formula	system	method	remark	quadrupole coupling eQVzz/h of ⁷⁵As [MHz]
ZB gallium arsenide	missing gallium atom, charge 0, spin 3/2, about C3v symmetry, nucleus: As with 3 Ga at 2.46 Å, with the most spin	r2SCAN on HSE06 geometries	rough, as it's sensitive to the k-mesh	102